Computed values

r2SCAN run on tetragonal HfNbSn (I4mm) finished: optical dielectric constant (real part, 633 nm) = 6.8, ε2 at 633 nm = 24
r2SCAN run on tetragonal CsCu₄S₃ (P4/mmm) finished: optical dielectric constant (real part, 633 nm) = 5.7, ε2 at 633 nm = 0.54
r2SCAN run on tetragonal BaMg₂Tl₂ (I4/mmm) finished: optical dielectric constant (real part, 633 nm) = -8.9, ε2 at 633 nm = 18
r2SCAN run on hexagonal Sr₃AgAl₃Ge₂ (P6̄2m) finished: optical dielectric constant (real part, 633 nm) = 1.8, ε2 at 633 nm = 29
r2SCAN run on orthorhombic Sr₂Pd₂GaAl (Ibam) finished: optical dielectric constant (real part, 633 nm) = -6.3, ε2 at 633 nm = 15
r2SCAN run on tetragonal CrRu₂Zn (P4/mmm) finished: optical dielectric constant (real part, 633 nm) = -4.0, ε2 at 633 nm = 39
r2SCAN run on RhTe (P63/mmc) finished: optical dielectric constant (real part, 633 nm) = -6.8, ε2 at 633 nm = 14
r2SCAN run on La2InGa (Fm-3m) finished: optical dielectric constant (real part, 633 nm) = -1.8, ε2 at 633 nm = 23